Simulation summary

| crystal | case | theory | remark | length of the breaking O-H bond in the transition state [Å] | forming H-O bond distance at the TS [Å] | ν‡ (magnitude of the imaginary frequency, fixed slab) [1/cm] | total net Bader charge of the adsorbed species in the TS geometry [e] | ZPE difference between transition state and initial state [eV] |
|---|---|---|---|---|---|---|---|---|
| reaction HCOOH* + O* → HCOO* + OH* on Mo(110) precovered with 6.2 O per nm² | 1.12 nm² cell | rev-vdW-DF2 | the layer rearranges into a higher form than its reference, and a lower one may exist | 1.26 | 1.19 | 1026 | -1.82 | -0.12 |